α-VO(HPO4)·2H2O
functional: r2SCAN+U+rVV10
3d orbital population per V atom (occupied states): 3.0
occupied V 3d band center relative to the valence band maximum: -3.25 eV
1s orbital population per H atom (occupied states): 0.4
occupied H 1s band center relative to the valence band maximum: -8.29 eV
3p orbital population per P atom (occupied states): 1.1
occupied P 3p band center relative to the valence band maximum: -6.45 eV

Sr-Pt-Zn-In compound SrPt2ZnIn [I-4m2]
functional: r2SCAN
unsigned quadrupole coupling constant (QCC) of Zn: 2.38 MHz
frequency of the uppermost Zn NQR line: 0.715 MHz
indium electric field gradient (V_zz): -1.20 ×10²¹ V/m²
In quadrupolar asymmetry parameter η_Q: 0.00
unsigned quadrupole coupling constant (QCC) of In: 22.4 MHz
frequency of the uppermost In NQR line: 3.73 MHz

Ta-Nb-Al compound Ta8Nb2Al [P-1]
functional: r2SCAN
V/N: 17.8 Å³ per atom

Eu2CN2Br2 [C2/m]
functional: r2SCAN
computed band gap: 1.14 eV